- Rh at the Σ17 (530)[001] symmetric tilt boundary in bcc Mo, substituted for Mo where the boundary is most open, one solute atom per 0.87 nm² of grain boundary: DFT (r2SCAN) (remark: this method missed its lab check) segregation energy from a substitutional site in bulk Mo (negative if bound) -0.71 eV
- Pd at the coincidence interface of Mo(110) with bcc Ta(110), one solute atom per 0.63 nm², matched at 9:8 surface cells, rotated by 19.5°, Ta strained by 1.1% and 1.1%: RPBE (remark: not checked against measurements; an idealized interface, with no sites tried inside the Ta; an atom of the conductor has entered the other material) segregation energy from a substitutional site in bulk Mo (negative if bound) (most stable site) -1.04 eV
- Zr at the coincidence interface of Mo(001) with TiN(001), substituting for Mo 1.2 Å from the interface plane, one solute atom per 0.79 nm², matched at 8:9 surface cells, rotated by 45°, TiN strained by -0.7% and -0.7%: DFT (r2SCAN) (remark: not checked against measurements; an idealized interface, with no sites tried inside the TiN) segregation energy from a substitutional site in bulk Mo (negative if bound) -0.71 eV
- Ag at the coincidence interface of Mo(110) with Ti(0001), one solute atom per 1.05 nm², matched at 15:14 surface cells, rotated by 0.4°, Ti strained by 1.4% and -0.6%: RPBE (remark: not checked against measurements; an idealized interface, with no sites tried inside the Ti; the partner has distorted; a lower, rearranged form isn't counted) segregation energy from a substitutional site in bulk Mo (negative if bound) (most stable site) -0.68 eV